First-principles data

| crystal | system | functional | remark | ionization energy [eV] |
|---|---|---|---|---|
| ZrAsBr | sheet | LDA | doubtful | 5.47 |
| InSbSe2Te | sheet, two layers, turned 180°, Te over Se | HSE06 | doubtful | 5.94 |
| SnSSe | sheet, bilayer, 180° twist, Se on top of Se | r²SCAN+D3(BJ) | doubtful | 6.64 |
| MoSTe | sheet, 180°-twisted bilayer with S in the hollow position | HSEsol | doubtful | 3.70 |
| PbHgTe2 | sheet, two layers, parallel, Te over a hollow | rev-vdW-DF2 | doubtful | 5.26 |
| SnS2 | sheet, two layers, turned 180°, S over Sn | HSEsol | - | 7.35 |
| MoTe2 | sheet | LDA | - | 5.15 |
| HfSSe | sheet, parallel bilayer, S-on-S stacking | LDA | doubtful | 5.82 |
| WSTe | sheet, two layers, turned 180°, S over a hollow | PBE+D3(BJ) | doubtful | 3.22 |
| bismuth telluride Bi2Te3 | sheet, two monolayers in the same orientation, tellurium above bismuth | PBE+D3(BJ) | - | 5.01 |
| Zn2PBr | sheet, two layers, parallel, Br over Zn | revPBE+D3(BJ) | doubtful | 3.96 |
| MoSeTe | sheet, two monolayers in the same orientation, tellurium above molybdenum | r2SCAN | doubtful | 5.68 |
| PbSrPI | sheet | rev-vdW-DF2 | doubtful | 6.28 |
| cadmium iodide CdI2 | sheet, two monolayers in the same orientation, iodine above cadmium | revPBE+D3(BJ)+SOC | - | 5.80 |
| InTe | sheet, two layers, turned 180°, Te over Te | PBE+D3(BJ) | - | 5.19 |
| indium gallium sulfide InGaS2 | sheet, 180°-twisted bilayer with S in the hollow position | PBE+D3 | doubtful | 6.30 |
| tungsten selenide WSe2 | sheet, parallel bilayer, Se-on-Se stacking | rev-vdW-DF2 | - | 5.30 |
| Bi2SeTe2 | sheet | r2SCAN | - | 5.58 |
| PtSSe | sheet, two layers, turned 180°, S over Pt | PBE | doubtful | 4.79 |
| GeSb2Te4 | sheet | HSE06 | doubtful | 4.79 |
| MoSSe | sheet, two monolayers in the same orientation, selenium above molybdenum | PBE | doubtful | 5.86 |
| BiSbTe3 | sheet, parallel bilayer, Te-on-Te stacking | HSE06@PBE | doubtful | 5.09 |
| BiSbSTe2 | sheet | HSE06 | doubtful | 5.40 |
| MoSe2 | sheet, two layers, parallel, Se over Se | PBE+D2 | - | 5.33 |
| InSbTe3 | sheet | r2SCAN | doubtful | 4.94 |
| BiSbSeTe2 | sheet, two monolayers in the same orientation, tellurium above selenium | HSE03 | doubtful | 5.16 |
| Ge2SbBiSe5 | sheet, double layer, interlayer rotation 180°, Se at the Sb top site | LDA | doubtful | 5.34 |
| PbSb2Te4 | sheet | rev-vdW-DF2 | - | 5.31 |
| Sb2Se2Te | sheet, parallel bilayer, Se-on-Se stacking | PBE+D3(BJ) | doubtful | 4.57 |
| GeBiSbS4 | sheet | rev-vdW-DF2 | doubtful | 6.26 |
| BiSbSe2Te | sheet, parallel bilayer, Se-on-Se stacking | PBEsol+D3(BJ) | - | 5.26 |
| InBiSeTe2 | sheet, double layer, interlayer rotation 180°, Te at the Se top site | LDA | doubtful | 5.61 |